First-principles data

compound, case, method, result
cubic O3Y2, "nitrogen substitutional on oxygen next to a nitrogen substitutional on oxygen (N_O–N_O), charge +2, spin 1, about C2 symmetry", r²SCAN on HSE06 geometries, spin population summed over all N atoms 1.69 electrons; spin population summed over all O atoms 0.11 electrons; spin population summed over all Y atoms 0.19 electrons
B4 OZn, "nitrogen interstitial defect (N_i), charge 0, spin 1/2, about Cs symmetry", PBEsol on HSE06 geometries, spin population summed over all N atoms 0.67 electrons; spin population summed over all O atoms 0.25 electrons; spin population summed over all Zn atoms 0.08 electrons
baddeleyite (O2Zr), "nitrogen substitutional on oxygen next to a nitrogen substitutional on oxygen (N_O–N_O), charge +1, spin 1/2, on the O site with 3 Zr at a mean 2.09 Å and the O site with 3 Zr at a mean 2.09 Å, about C1 symmetry", r²SCAN on HSE06 geometries, spin population summed over all N atoms 0.82 electrons; spin population summed over all O atoms 0.09 electrons; spin population summed over all Zr atoms 0.10 electrons